Calculated properties

We ran r²SCAN+rVV10 on rubidium potassium magnesium phosphide (RbKMg₂P₂) (space group P4mm) and found that its formation energy from the elements is -0.80 eV per atom.
When calcium magnesium rhodium germanide (CaMgRh₂Ge₂) (space group P3̄m1) is calculated with r2SCAN meta-GGA, the formation energy from the elements is -0.72 eV per atom.
We ran r²SCAN+U on CaTi₃(BO₃)₄ (space group C2) and found that its formation energy from the elements is -3.02 eV per atom.
When CuNi₂SeS₂ (space group Cmc2₁) is calculated with r2SCAN meta-GGA, the formation energy from the elements is -0.32 eV per atom.
When Sr2Pd4As3 (space group I-4m2) is calculated with r2SCAN meta-GGA, the formation energy from the elements is -0.89 eV per atom.
We ran r²SCAN+rVV10 on magnesium gallium selenide (MgGa₂Se₄) (space group I4̄2m) and found that its formation energy from the elements is -0.91 eV per atom.
When SrZnOSe (space group P2₁2₁2₁) is calculated with r2SCAN meta-GGA, the formation energy from the elements is -1.95 eV per atom.
When strontium palladium tin arsenide (SrPd₄SnAs₂) (space group P4/mmm) is calculated with r2SCAN meta-GGA, the formation energy from the elements is -0.67 eV per atom.
When Cs₅Au₂Po (space group I4/mcm) is calculated with r2SCAN meta-GGA, the formation energy from the elements is -0.61 eV per atom.
When Ti10ZnSb5 (space group I422) is calculated with r2SCAN meta-GGA, the formation energy from the elements is -0.56 eV per atom.
When rubidium silver oxide (RbAgO₂) (space group Cmcm) is calculated with r2SCAN meta-GGA, the formation energy from the elements is -0.76 eV per atom.
When C₁₁H₁₁NO₃S₂ (space group P1̄) is calculated with r²SCAN+rVV10, the formation energy from the elements is -0.11 eV per atom.
We ran r²SCAN+rVV10 on C2H6N3O4PS (space group Cc) and found that its formation energy from the elements is -0.78 eV per atom.
We ran r2SCAN meta-GGA on rubidium potassium scandium hydride (Rb₂KScH₆) (space group Fm3̄m) and found that its formation energy from the elements is -0.38 eV per atom.
When Ir₃Sn₄ intermetallic (space group R3̄m) is calculated with r2SCAN meta-GGA, the formation energy from the elements is -0.24 eV per atom.
When barium indium tin bromide (BaIn₂SnBr₆) (space group R3) is calculated with r²SCAN+rVV10, the formation energy from the elements is -1.23 eV per atom.
We ran r2SCAN meta-GGA on MgNiIr2B (space group P4/mmm) and found that its formation energy from the elements is -0.32 eV per atom.
When CsK2AgCl4 (space group Cmcm) is calculated with r²SCAN+rVV10, the formation energy from the elements is -1.88 eV per atom.
When Sr2Cu6Al3 (space group R-3c) is calculated with r2SCAN meta-GGA, the formation energy from the elements is -0.19 eV per atom.
We ran r2SCAN meta-GGA on ZrIr₅Al₄ intermetallic (space group P4/mmm) and found that its formation energy from the elements is -1.04 eV per atom.
We ran r²SCAN+rVV10 on cesium holmium hafnium telluride (Cs₂Ho₂HfTe₆) (space group C2/m) and found that its formation energy from the elements is -1.46 eV per atom.
When HgInSCl (space group R3m) is calculated with r²SCAN+rVV10, the formation energy from the elements is -0.73 eV per atom.
We ran r2SCAN meta-GGA on silver rhodium fluoride (AgRhF₄) (space group C2/c) and found that its formation energy from the elements is -1.57 eV per atom.
We ran r2SCAN meta-GGA on Sc₂MnZn₁₆ intermetallic (space group R3m) and found that its formation energy from the elements is -0.20 eV per atom.